First-principles data

- Zr2Nb2Ta4SiGe3 [I4mm]: GGA-PBEsol volume per atom 17.4 Å³/atom
- SbAl2NAs2 [Imm2]: HSEsol density of states N(E) averaged over approximately EF ± 0.2 eV 0.224 states/eV per atom
- AlB6As7 [R3]: PET-OMat-S (machine-learned potential) formation energy from the elements 0.02 eV atom⁻¹
- Pd2Se3 [R-3m], pressure: 1 GPa: r2SCAN+rVV10 relative volume change -1.184 %
- CoPt2Pd [P4/mmm], spins up-down-up-down: DFT-LDA largest on-site spin moment 1.499 μ_B
- W4AlGeC2 [P-6m2]: HSE theoretical bandgap 0.00 eV
- Pd6In [R-3]: HSE formation energy from the elements -0.25 eV atom⁻¹
- Bi2Se3 [P31c], +2% biaxial strain in (10-10), no Poisson relaxation: r2SCAN+rVV10 theoretical bandgap 1.14 eV [expt.: unstrained Bi2Se3 (tetradymite, R-3m): band gap = 0.27 eV (298 K)]
- Kr [P63/mmc], pressure: 0.5 GPa: DFT-LDA effective mass of electrons 0.38 m_0 [expt.: Kr (solid, Fm-3m) at ambient pressure: electron mass = 0.5 m_e (from Wannier series of methyl iodide impurity, impurity absorption spectra)]
- GeAs2Te4 [R-3m], -1% isotropic strain within the (0001) plane: r2SCAN+rVV10 a-axis lattice constant 4.048 Å, length of lattice vector c 40.76 Å, mass density 6.311 g cm⁻³, mean nearest-neighbor separation 2.864 Å, shortest Te nearest-neighbour distance 2.819 Å, d_max from Te to its first coordination shell 2.992 Å [expt.: unstrained GeAs2Te4 (trigonal, R-3m): a = 4.083, c = 40.38 Å, density = 6.26 g/cm³ (X-ray density)]
- NiPt3 [Pm-3m], keeping the NiCd3 lattice: PET-OMat-S (machine-learned potential) shear modulus (VRH average) 20.47 GPa, Young's modulus (Voigt–Reuss–Hill average) 54.52 GPa, single-crystal elastic constant C11 81.47 GPa, single-crystal elastic constant C12 40.21 GPa, single-crystal elastic constant C44 20.36 GPa, ν (Hill average) 0.332
- Ga2AsP [Pmc21]: HSE K0 79 GPa
- TaCrAl6 [P4/mmm]: DFT-LDA theoretical bandgap 0.00 eV
- BeCd6Se7 [R3]: HSE effective mass of electrons 0.13 m_0
- NbPt2SSe5 [P3m1]: r2SCAN+rVV10 formation energy from the elements -0.61 eV atom⁻¹
- SrNiPb2 [Cmcm]: GGA-PBEsol volume per atom 26.0 Å³/atom
- MgZn5S6 [C222], -3% [001] uniaxial strain, lateral dimensions fixed: GW (G0W0 from PBEsol) strong-absorption onset (α = 10 μm⁻¹) 4.864 eV, reflectance (589 nm) 15.74 %, 589 nm refractive index 2.316, k (589 nm) 0.000, 193 nm refractive index 3.253, k (193 nm) 0.841
- Mg2Ge [Pnma], -0.8% biaxial strain in the (001) plane: GGA-PBEsol volume per atom 19.7 Å³/atom
- Ti2GaN [R-3m]: r2SCAN+rVV10 density of states N(E) averaged over approximately EF ± 0.2 eV 0.409 states/eV per atom, mean Fermi speed 3.433 10⁵ m/s
- VS2 [Fmm2]: r2SCAN-L reflectance (589 nm) 44.09 %, 589 nm refractive index 3.615, k (589 nm) 2.137, 193 nm refractive index 1.043, k (193 nm) 1.736
- Lu8O8H7F [R3m], pressure: 15 GPa: r²SCAN effective mass of electrons 0.84 m_0
- CdAl2O4 [Imma], +4.5% isotropic strain within the (001) plane: GGA-PBEsol effective mass of electrons 0.28 m_0
- Li3AuI4 [Amm2], keeping the Li3AgI4 lattice: GGA-PBEsol effective mass of electrons 0.23 m_0
- Rh5Fe [P4/mmm]: GGA-PBEsol (remark: not the ground state; doubtful) magnetocrystalline anisotropy energy (MAE, easy axis positive) -0.031 meV per atom, volumetric magnetocrystalline anisotropy Kmc (positive for easy axis, negative for easy plane) -0.377 MJ/m³